Computed values

According to optB88-vdW//rev-vdW-DF2, COH* dissociation into OH* and C* on Ru(10-15) (remark: not checked against measurements) has a reaction energy for separately adsorbed reactants and products of -0.94 eV.
According to RPBE//rev-vdW-DF2, BH3* + Br* -> BH2* + HBr* on Mo (321) (remark: not checked against measurements) has a reaction energy for separately adsorbed reactants and products of 2.07 eV.